Crystal & Space group & System & Method & Result \\
\hline
HfTiN & Pmn2_1 & (100) surface, 4.7 Å film & PBEsol & work function 3.54 eV \\
Ga2Al5PAs6 & Cm & - & optB88-vdW & hole mass (harmonic mean over directions) 0.220 m_e \\